Simulation summary

otherwise Cl-passivated Ge(001)-2×1 surface, reaction GeH2(g) → GeH2* (addition to dangling bonds; the Ge atom bridges the two sites) at the two atoms of one dimer (bare Ge and bare Ge), lateral cell area of 2.56 nm² by r2SCAN+rVV10 -> Ge–Ge interatomic distance in the product geometry, shorter of the two new bonds 2.43 Å, bond length r(Ge–Ge) in the reaction product (longer of two bonds created) 2.43 Å
otherwise H-passivated Ge(001)-2×1 surface, reaction Ge2H6(g) → Ge2H5* + H* (dissociative adsorption; Ge2H5 goes to the Ge atom and H to the Sn atom) at the two atoms of one dimer (bare Ge and bare Sn), lateral cell area of 2.56 nm² by r2SCAN+rVV10 -> Ge-Ge bond length of the newly formed bond in the product 2.43 Å, bond distance of the new H-Sn bond in the product state 1.72 Å